- Ca2PbBr6, sheet: HSEsol EA 3.33 eV
- D019 Ni₃In, substitutional Ag on the In site, site fraction 1/6: vdW-DF-cx (remark: doubtful: it includes the strain energy of another functional's geometry) substitution energy E_sub 1.34 eV
- Pt2CuAl3 (P-4m2), neutral Al-on-Pt antisite (next to 6 Al and 2 Cu), 24-atom cell: GGA-PBEsol density of electronic states g(E) within roughly 0.4 eV on either side of the Fermi level 0.401 states/eV per atom
- Cu3Au-type Ni₃Sn, substitutional Ca on the Sn site, site fraction 1/8: GGA-PBEsol density of electronic states g(E) within roughly 0.4 eV on either side of the Fermi level 0.942 states/eV per atom
- RuSbAs (P2₁/c), (100)-oriented surface, 10.8 Å thin film: DFT-LDA (remark: doubtful: it includes the strain energy of another functional's geometry) surface energy σ 1.39 J/m2
- SrAu₂AgZn₂ (P3̄m1), (101̄0)-oriented surface, 11.6 Å thin film: HSE06 hybrid DFT (remark: doubtful) density of electronic states g(E) within roughly 0.2 eV on either side of the Fermi level 0.343 states/eV per atom
- Ag4Al7 (C2/m): r2SCAN meta-GGA a-axis lattice constant 18.78 Å, b-axis length 2.893 Å, unit cell dimension c 6.787 Å, mass density 5.735 g/cm3, ⟨dNN⟩ 2.752 Å, β angle of the conventional unit cell 103.1 °
- Sr₂AlNbO₆ (Fm3̄m), substitutional Pt on the Nb site, site fraction 1/4: GGA-PBEsol net μ_spin per cell 0.999 μ_B, largest on-site spin moment 0.351 μ_B
- Pt₃Ni₅ (Cmmm), substitutional Pd on the Pt site (next to 8 Ni and 4 Pt), site fraction 1/12: r2SCAN meta-GGA substitution energy E_sub 0.26 eV
- TiCrC (R3m): r2SCAN+rVV10 density of electronic states g(E) within roughly 0.4 eV on either side of the Fermi level 0.818 states/eV per atom
- CsK₂AsO₄ (I4̄2m), (100)-oriented surface, 15.9 Å thin film: HSE03 ionization potential 5.94 eV
- BeP₂ (P2₁/c), (100)-oriented surface, 7.9 Å thin film: HSE12s ionization potential 5.57 eV
- MgScSe2 (P-3m1): HSE06 hybrid DFT density of electronic states g(E) within roughly 0.4 eV on either side of the Fermi level 0.280 states/eV per atom
- Ba₃Au₂Ge₄, (001) slab, approximately 9 Å thick, indexed in the ordered unit cell, with Sr on the outermost Ba sites: rev-vdW-DF2 workfunction 3.77 eV
- K₂UO₄ (I4/mmm), (001)-oriented surface, 13.2 Å thin film: HSEsol EA 0.85 eV
- Ba₂CoNiGa₄ (P1̄): HISS density of electronic states g(E) within roughly 0.4 eV on either side of the Fermi level 0.477 states/eV per atom
- rhombohedral Sb2Te3 (R-3m), Hg substituting for Sb, 1 in 14: DFT-LDA calculated maximum bandgap in the neighbourhood of the Fermi energy 0.315 eV, calculated highest occupied to lowest unoccupied eigenvalue gap 0.000 eV; vs measured: undoped Sb2Te3 (tetradymite, R-3m): band gap 0.3 eV (298 K)
- Ag₆Al (I4/mmm), (101)-oriented surface, 8.7 Å thin film: DFT-LDA workfunction 4.60 eV
- Cr₂Ti₃NbN₆ (P3m1), neutral O interstitial, pure-element reservoirs, 48-atom supercell: HSE06 hybrid DFT (remark: doubtful: it includes the strain energy of another functional's geometry) defect formation energy 2.48 eV
- SrCa₂Au (Pnma), (010)-oriented surface, 5.0 Å thin film: r2SCAN meta-GGA workfunction 2.57 eV
- MnSi2, (001) film, about 15 Å thick: HSE06 hybrid DFT density of electronic states g(E) within roughly 0.2 eV on either side of the Fermi level 0.210 states/eV per atom, spin polarization near the Fermi level -34.86 %, largest on-site spin moment 2.803 μ_B
- CaNiCN (P4/nmm), substitutional B on the N site, site fraction 1/8: PBEsol+DMFT highest long-lived on-site d-electron moment in the paramagnetic (PM) phase 0.023 μ_B, instantaneous d-shell moment (maximum over sites) 0.829 μ_B
- CoAlSi (P21/m): r2SCAN meta-GGA (remark: doubtful: the average over energy may be far from the value at the Fermi level itself, and can even change the other way) density of electronic states g(E) within roughly 0.4 eV on either side of the Fermi level 0.424 states/eV per atom
- MgTiO3 (P-1): r2SCAN meta-GGA direction-averaged hole mass mh (harmonic mean) 2.837 m_e
- Zr₄Zn₆Al₃Sn₃ (Fmmm): OFR2 calculated bandgap 0.00 eV
- Zr₃CoAl₃Sn₂ (P6̄2m), (101̄0)-oriented surface, 18.1 Å thin film: HSE06 hybrid DFT total magnetic moment per atom 0.13 μB/atom
- Au₃Sn₂Bi₂ (C2/m), (110)-oriented surface, 4.0 Å thin film: HSE06 hybrid DFT workfunction 4.22 eV
- TiCoNiAl (F4̄3m), substitutional Au on the Co site, site fraction 1/8: r2SCAN meta-GGA a-axis lattice constant 5.859 Å, doped-site bond distance d_avg, averaged over the 8 nearest neighbours 2.625 Å, lattice volume change on a per-atom basis 2.432 %
- ordered Mg₀.₅Cd₀.₅S (R3m), (112̄0)-oriented surface, 6.1 Å thin film: r2SCAN meta-GGA EA 3.43 eV
- Pb₃Sn₂S₄Se (I4mm), (100)-oriented surface, 8.3 Å thin film: GGA-PBEsol (remark: doubtful: the cells may differ in a second way, such as a distortion that only some of them made, so their differences needn't come from the stated change) EA 3.51 eV
- Sr₂CaAu₂ (P4/mbm), neutral Sr vacancy defect, pure-element reservoirs, 40-atom supercell: MACE-MPA-0 (machine-learned potential) defect formation energy 1.75 eV
- Hf3TaS2Se6 (P2/m), sheet, 1 layer: r2SCAN+SOC (remark: doubtful: it includes the strain energy of another functional's geometry) E_form -1.41 eV/atom